Computed values

formula & symmetry & case & theory & remark & calculated band gap [eV] & observed \\
\hline
VLiF$_{6}$ & C2/m, monoclinic & uniaxial strain ε = +2.4% along [001] & r2SCAN+D3(BJ) & - & 3.4 & - \\
InRuBa$_{2}$O$_{6}$ & Fm$\bar{3}$m, cubic & - & PBEsol+U & not the ground state & 0.3 & - \\
CdGa$_{2}$Se$_{4}$ (cadmium gallium selenide) & P$\bar{4}$2m, tetragonal & - & GW (G₀W₀@r2SCAN) & - & 2.2 & CdGa2Se4 (defect chalcopyrite, I-4): band gap 2.43 eV (298 K) \\
Zr2PtS2Se4 & P3m1 & - & HISS & - & 0.9 & - \\
SnRu$_{4}$N$_{2}$O & P$\bar{6}$m2, hexagonal & - & HSE12s & - & 0.0 & - \\
Fe3CoNi2Zn2N2 & Fmmm & - & HSE06 & - & 0.0 & - \\
C15 Cr$_{2}$Nb & - & uniaxial ε_[001] = +1.6%, ε$_{⊥}$ = 0 & HSE06 & - & 0.0 & - \\
rhombohedral bismuth telluride & - & uniaxial strain ε = +3% along [11$\bar{2}$0] & RS-DDH & - & 0.5 & unstrained Bi2Te3 (trigonal, R-3m): band gap 0.13 eV \\
TiO$_{2}$ (titanium dioxide) & Fd$\bar{3}$m, cubic & - & RS-DDH & - & 6.3 & TiO2 (phase not stated): band gap 3.2 eV \\
InGa4PAs4 & R3m & - & r2SCAN+D4 & - & 0.6 & - \\
Cu$_{2}$CaSiSe$_{4}$ & I$\bar{4}$2m, tetragonal & - & PBEsol & - & 1.1 & - \\
MgTeO$_{4}$ & I$\bar{4}$, tetragonal & same cell size and shape as MgSeO$_{4}$ & HSE06 & - & 5.1 & - \\
SnPb3C2Ge2 & Pmm2 & - & r2SCAN+SOC & - & 0.0 & - \\
PbSn4SeTe4 & I4mm & +3% biaxial strain in the (100) plane & N12 & - & 0.0 & - \\
NiAs-type BaO & P63/mmc & -2.4% uniaxial strain along [1-100] & HSE06 & - & 3.8 & unstrained BaO (rocksalt, Fm-3m): band gap 4.0 eV \\
NaIrTe2 & P63/mmc & +0.75% biaxial strain in the (0001) plane & HSE06 & - & 1.0 & - \\
orthorhombic Cs₃TaO₂S₂ & Imm2, #44 & at 1.5 GPa & HSE06 & - & 4.3 & - \\
SrCO$_{3}$ (strontium carbonate) & R3m, rhombohedral & - & HSE06 & - & 6.3 & - \\
AlGa$_{2}$PAs$_{2}$ & I$\bar{4}$m2, tetragonal & -0.8% biaxial strain parallel to (001) & DD-r2SCANH & - & 2.1 & - \\
SnZrHf$_{2}$Se$_{2}$S$_{6}$ & Cm, monoclinic & - & rVV10 & - & 0.0 & - \\
ScKFr$_{2}$Br$_{2}$Cl$_{4}$ & I4/mmm, tetragonal & - & HSE06 & - & 5.2 & - \\
ZnCdMg$_{2}$O$_{4}$ & Amm2, orthorhombic & - & r2SCANh+SOC & - & 2.6 & - \\
MgNiSc & P$\bar{6}$2m, hexagonal & - & HSE06 & - & 0.0 & - \\
ZnO (zinc oxide) & - & applied [1$\bar{1}$00]–[11$\bar{2}$0] shear of +3% & DD-r2SCANH & - & 3.2 & unstrained ZnO (P63mc): band gap 3.25 eV \\
ZnTa$_{2}$O$_{6}$ (zinc tantalate) & Imm2, orthorhombic & - & HSE06 & - & 4.5 & ZnTa2O6 (Pbcn): band gap 4.36 eV \\
SnAuSr & P6$_{3}$/mmc, hexagonal & same cell size and shape as BaAuSn & r2SCAN+rVV10 & - & 0.0 & - \\
AuK$_{3}$CsCl$_{3}$ & Pm$\bar{3}$m, cubic & -1.5% biaxial strain parallel to (111) & PBEsol & - & 3.8 & - \\
Bi$_{3}$S$_{3}$O$_{2}$ & I4/mmm, tetragonal & uniaxial strain ε = +3% along [100] & HISS & - & 0.7 & - \\
Cd$_{4}$S$_{2}$SeTe & P3m1, trigonal & - & LDA & - & 0.0 & - \\
hexagonal graphite (carbon) & - & uniaxial ε_[1$\bar{1}$00] = +2%, ε$_{⊥}$ = 0 & LDA & - & 0.0 & unstrained C (graphite, P63/mmc): band gap 0.0 eV (0 K) \\
In$_{4}$NP$_{2}$As & Amm2, orthorhombic & - & v2-sregTM & - & 0.0 & - \\
Pb3O4 & P21/c & - & HSE06 & - & 3.0 & Pb3O4 (red lead, P42/mbc): band gap 2.25 eV \\